compound  symmetry  functional  magnetic moment [μB/atom]
GdN<sub>3</sub>Re  No. 194  DFT (r2SCAN)  0.00